First-principles data

DFT-HSE06 predicts that Ba2PbCeO6 [R-3] has a calculated min. direct gap of 3.73 eV.